At the r²SCAN+rVV10 level, monoclinic MgMnCl₄ (P2/m, No. 10) shows a maximum magnetic moment on an individual atom of 4.43 Bohr magnetons, a μ_0M_s of 0.00 T and a lowest energy among non-FM spin configurations, referenced to FM of -3 meV per magnetic atom. At the r²SCAN+rVV10 level, orthorhombic Mn₄Rh₃Te₄ (Amm2, No. 38) shows a maximum magnetic moment on an individual atom of 4.18 Bohr magnetons, a μ_0M_s of 0.90 T, a modulus of the electron spin polarization P(E_F) of 73 % and a lowest energy among non-FM spin configurations, referenced to FM of 27.4 meV per magnetic atom.